1. Bi0.133In0.867N (space group P63mc, no. 186), random solid solution: DFT-r2SCAN (remark: The cell didn't keep the structure that is given, since its atoms moved up to 1.4 Å from their sites, so its values are those of a distorted form) formation energy 0.06 eV per atom
2. Bi12SnO20 (space group I23, no. 197): DFT-r2SCAN energy above the convex hull 16 meV per atom, E_coh 3.98 eV per atom, mass density 9.06 g/cm3, E_form (SOC) -1.169 eV per atom
3. sapphire (aluminum(III) oxide), complex of a chlorine dopant on an oxygen site and a chlorine dopant on an oxygen site: DFT-HSE06 complex binding energy (energy cost of separating the pair) for Cl_{O}^• + Cl_{O}^• → (Cl_{O}–Cl_{O})^•• 0.10 eV
4. Sr2(CN2)Cl2 (space group C2/m), N vacancy: r2SCAN with HSE06 band edges (+/0) charge transition level above the VBM 4.09 eV, (+/0) charge transition level below the CBM 1.37 eV, (0/-) charge transition level above the VBM 4.74 eV, (0/-) charge transition level below the CBM 0.72 eV, (-/2-) charge transition level above the VBM 5.36 eV, (-/2-) charge transition level below the CBM 0.10 eV
5. kyawthuite (bismuth antimonate), (3 0 1) face, BiSbO4 termination above BiSbO4: DFT-r2SCAN outward relaxation of surface Bi atoms relative to the slab center -0.17 Å, outward relaxation of surface Sb atoms relative to the slab center -0.12 Å
6. Co3GaGe2 (space group P6/mmm, no. 191), (10-11) face, a half layer of CoGa termination above Ge: DFT-r2SCAN mean tensile surface stress (τ11 + τ22)/2 1.0 N/m
7. wurtzite-stannite Cu2MgSiS4, silicon-on-magnesium antisite defect: DFT-HSE06 (remark: further charges may be stable) (2+/+) charge transition level above the VBM 0.88 eV, (2+/+) charge transition level below the CBM 2.19 eV, (+/0) charge transition level above the VBM 0.92 eV, (+/0) charge transition level below the CBM 2.15 eV, (0/2-) charge transition level above the VBM 2.54 eV, (0/2-) charge transition level below the CBM 0.52 eV
8. Zn2VN3 (space group Cmc21), interstitial V: r2SCAN with HSE06 band edges (remark: further charges may be stable) E_ZPL (hole capture, initial charge +2) 1.33 eV, lattice relaxation energy for hole capture by the +2 charge state 0.31 eV, mean energy of the phonons coupled to hole capture by a centre of charge +2 76 meV, lower limit on the Huang–Rhys factor for hole capture by a center of charge +2 4.1, classical barrier for nonradiative hole capture in charge state +2 0.82 eV, emission peak energy for radiative hole capture in charge state +2 1.01 eV